DD-PBE0 on HSE06 geometries gives the F_{O}–F_{i} pair in α-quartz SiO2 in P3221 (charge -1, spin 1/2, about C1 symmetry, nucleus: F with 1 Si at 1.74 Å, part of the defect, 2.19 Å from the atom with the most spin) (remark: this charge is never the stable one) a ¹⁹F isotropic hyperfine interaction A_iso of 562 MHz, a ¹⁹F axial hyperfine parameter (A∥ − a_iso)/2 of 164 MHz and a N↑ − N↓ in the atom's Voronoi cell of 0.099 electrons.

HSE06 gives the Pt_{Si}–F_{i} pair in diamond cubic Si (charge 0, spin 1/2, about Cs symmetry, nucleus: F with 2 Si at 1.72 to 1.85 Å, part of the defect, 3.04 Å from the atom with the most spin) (remark: sensitive to the k-mesh; rough, as it's sensitive to the k-mesh; in a test radical the isotropic part was over 25% off the all-electron value) a ¹⁹F isotropic hyperfine interaction A_iso of -24.3 MHz and a ¹⁹F axial hyperfine parameter (A∥ − a_iso)/2 of 0.47 MHz.

PBEsol on HSE06 geometries predicts that the F_{O}–H_{i} pair in monoclinic HfO2 (charge +1, spin 1/2, on the O site with 3 Hf at a mean 2.08 Å, about C1 symmetry, nucleus: F with 3 Hf at 2.15 to 2.26 Å and 1 O at 2.47 Å, part of the defect, 3.9 Å from the atom with the most spin) (remark: this charge is never the stable one; in a test radical the isotropic part was over 25% off the all-electron value) has a ¹⁹F isotropic hyperfine interaction A_iso of -0.49 MHz and a ¹⁹F axial hyperfine parameter (A∥ − a_iso)/2 of 0.62 MHz.

r²SCAN on HSE06 geometries predicts that the V_{Si}–F_{i} pair in 4H-SiC in P63mc (4H polytype, charge -1, spin 1, on the hexagonal site of Si, about Cs symmetry, nucleus: F with 1 C at 1.43 Å, part of the defect, 2.41 Å from the atom with the most spin) (remark: in a test radical the isotropic part was over 25% off the all-electron value) has a ¹⁹F isotropic hyperfine interaction A_iso of -31.0 MHz and a ¹⁹F axial hyperfine parameter (A∥ − a_iso)/2 of -32.1 MHz.

PBEsol on HSE06 geometries predicts that the F_{O}–N_{O} pair in wurtzite ZnO (charge +1, spin 1/2, about Cs symmetry, nucleus: F with 4 Zn at 2.15 to 2.24 Å, part of the defect, 3.21 Å from the atom with the most spin) (remark: in a test radical the isotropic part was over 25% off the all-electron value) has a ¹⁹F isotropic hyperfine interaction A_iso of -11.5 MHz and a ¹⁹F axial hyperfine parameter (A∥ − a_iso)/2 of 0.33 MHz.